Crystal; Symmetry; Case; Functional; Calculated band gap [eV]
Cs2TeCl4Br2; I4/mmm, #139; (1 0 0) surface plane, 15.1 Å film; HISS; 3.46
ZrNiCuAl; F-43m, #216; (1 1 0) surface plane, 8.6 Å film; DFT (r2SCAN); 0.00